First-principles data

When In on Hf's site next to interstitial Cu in monoclinic HfO2 (P21/c) (charge -1, spin 1/2, about C1 symmetry) is calculated with PBEsol on HSE06 geometries (remark: this charge is never the stable one), the total net spin on copper atoms is 0.26 electrons, the total net spin on hafnium atoms is 0.35 electrons, the total net spin on indium atoms is 0.00 electrons and the total net spin on oxygen atoms is 0.39 electrons.